Computed values

Calculations on a top Si atom (originally bonded to 4 O) carrying 3 acnac (the surface has 3 H on its O atoms; acnac = 4-iminopent-2-en-2-olate) on amorphous SiO2 with 1.4 free OH per nm² (1.45 nm² cell) with r2SCAN+rVV10 (remark: a state is an ion pair, not a neutral adsorbed molecule; a state may be metastable; another Si also takes a fifth neighbour, which the equation doesn't show; crowded by its periodic images; one patch of a glass that a learned potential made; the site is in a strained three-membered ring; the surface is metastable, as it has a lower form) yield a displacement of the Si atom toward the vacuum of 2.98 Å.